Computed values

Within B3LYP-D4/C-PCM with no outer waters, [Cr(C3H2O4)2(H2O)2]⁻(aq) (octahedral, quartet, ligand bound by 4 carboxyl O; ligand, in any protonation state: malonate) is found to have a harmonic wavenumber of the highest-frequency mode of 3808 cm-1. Within B3LYP-D4/C-PCM with no outer waters, [Ta(C6H5O)(OH)5]⁻(aq) (octahedral, singlet, ligand bound by 1 phenolic O; ligand, in any protonation state: phenolate) is found to have a harmonic wavenumber of the highest-frequency mode of 3825 cm-1. Within B3LYP-D4/C-PCM with no outer waters, [Cr(CH3N5)(OH)2(H2O)3]⁺(aq) (octahedral, quartet, ligand bound by 1 ring N, protonated at ring N; ligand, in any protonation state: 5-aminotetrazolate) is found to have a harmonic wavenumber of the highest-frequency mode of 3816 cm-1. Within B3LYP-D4/C-PCM with no outer waters, [Pt(C2O4)2]²⁻ dissolved in water (square planar, singlet, ligand bound by 4 carboxyl O; ligand, in any protonation state: oxalate) is found to have a harmonic wavenumber of the highest-frequency mode of 1721 cm-1.